Simulation summary

DFT-PBE predicts that a chlorine atom occupying an oxygen lattice site (next to 2 Fe and 1 Nb) in orthorhombic FeNbO$_{4}$ [No. 65] (doped at 1 in 16, biaxially strained by +2% in the (001) plane (tetragonal {001})) (remark: not the ground state; doubtful) has a density of states within about 0.4 eV of the Fermi level of 0.337 states/eV per atom and a spin polarisation near the Fermi level of -53.93 %. DFT-PBE gives a zinc atom occupying an indium lattice site (site 2 of 4) in rhombohedral In$_{4}$AlP$_{5}$ [No. 160] (dopant: Zn, 8.33%) a lattice constant a of 4.123 Å, a lattice constant c of 50.47 Å, a mean distance from the doped site to its 4 nearest neighbours of 2.399 Å and a change in volume per atom of -1.914 %. DFT-HSE06 gives the neutral arsenic vacancy (site 3 of 3) in triclinic InGaPAs [No. 1] (24-atom host supercell) (remark: doubtful) a net spin moment of the cell of 0.500 μB and a largest spin moment on one atom of 0.061 μB. DFT-r2SCAN gives monoclinic IrCoGeSi [No. 4] a shortest distance between two atoms of 2.289 Å. DFT-PBE predicts that a (001) thin film of Ta$_{3}$GeSi$_{5}$ (approximately 13 Å in thickness, {0001}-oriented in the parent hexagonal frame, gallium in place of the outermost silicon) has a work function of 4.1 eV. DFT-PBEsol predicts that the (010) surface plane of monoclinic TiMoPt$_{2}$Ni$_{2}$ [No. 8] (8.2 Å thick) has a mean distance to the nearest neighbour of 2.506 Å, a distance between the film's outermost nuclei of 6.934 Å and a shortest distance between two atoms of 2.403 Å. DFT-PBEsol predicts that a (100) thin film of SnO$_{2}$ (roughly 12 Å in thickness, outermost O sites occupied by S) (remark: doubtful) has a work function of 6.1 eV. DFT-r2SCAN predicts that a molybdenum atom occupying a titanium lattice site in trigonal Ti$_{2}$HfCN$_{2}$ [No. 164] (1 of 8 replaced) has a substitution energy of 2.4 eV.